## Ba2AuP [R-3m], (11-20) surface, 13.9 Å film
r²SCAN+D3(BJ) results
ionization potential (IP): 3.25 eV

## rhombohedral B4PAsSb2 [R3m], (11-20) facet, 3.5 Å thick
vdW-DF2 results
ionization potential (IP): 5.63 eV

## monoclinic HgPH3 [P21/m], free-standing 2D crystal, 3 layers thick
r²SCAN+rVV10 results
ionization potential (IP): 4.86 eV

## trigonal Sr2CN2F2 [P-3m1], (11-20) facet, 6.0 Å thick
r²SCAN+D4 results
ionization potential (IP): 3.90 eV

## monoclinic Rb4Au2O [C2/m], (010) facet, 4.3 Å thick
HSE results
ionization potential (IP): 2.99 eV

## monoclinic Sr2ZrSnO6 [P21/c], (010) facet, 8.7 Å thick
HISS results
ionization potential (IP): 7.50 eV

## CsHgBrI2 [P21/m], (001) surface, 8.2 Å film
HISS results
ionization potential (IP): 6.85 eV

## monoclinic SnBiSbTe4 [P2/m], free-standing 2D crystal, 1L nanosheet
LDA results
ionization potential (IP): 5.01 eV

## CoAsS [Pca21], (010) surface, 5.5 Å film
PBEsol+U results
ionization potential (IP): 5.10 eV

## trigonal CsCaSbCl6 [P312], (11-20) facet, 3.5 Å thick
PBEsol+D3(BJ) results
ionization potential (IP): 6.48 eV

## tetragonal AgCuIn2Se4 [I-42m], (100) facet, 5.9 Å thick
HSE results
ionization potential (IP): 6.03 eV

## monoclinic B4P2AsSb [Cm], (010) facet, 5.0 Å thick
r²SCAN results
remark: doubtful: the cell isn't fully relaxed
ionization potential (IP): 5.54 eV